Simulation summary

AlH2(hfac) adsorbed on the Ru(0001) surface, hfac: hexafluoroacetylacetonate by r²SCAN+rVV10//rev-vdW-DF2 (remark: the same calculation in rev-vdW-DF2 missed its lab check; some starts fell apart, so it may be short-lived) -> binding energy to the surface (negative if bound) -4.55 eV, formation energy w.r.t. Al(s) + H2O(g) + CH4(g) + HF(g) + H2(g) 5.04 eV
CF2 adsorbed on GaN(0001), with NH2 on three in four of the top Ga atoms and NH3 on the rest, coverage 0.95 per nm², intact by ωB97M-V//r²SCAN+rVV10 (remark: not checked against measurements; the slab has an unscreened polarization field; at best metastable, as a reacted form is lower in r2SCAN+rVV10) -> ΔE_ads (negative means binding) -0.47 eV